| Crystal | Symmetry | Case | Method | Result |
|---|---|---|---|---|
| hexagonal In₆YLa | P6̄m2 | neutral Y on the In site (Y(In)) (site 2 of 2), 24 atoms/cell | HSE06 | density of states within about 0.4 eV of the Fermi energy 0.349 states/eV per atom |
| cubic NbZrBaNaO₆ | F4̄3m | neutral O interstitial (Oᵢ), vs. pure elements, 30 atoms/cell | SevenNet-l3i5 (machine-learned potential) | formation energy 2.96 eV |
| SnHgS2 | P-3m1 | - | PET-OMAD-S (machine-learned potential) | C44 3.69 GPa; Poisson's ratio ν_H in the Hill approximation 0.288 |
| HfTi2O | - | (100) film, about 9 Å thick (on the ordered crystal's own axes), with Mo for the outermost Ti | HSEsol+SOC | computed E_g 0.00 eV |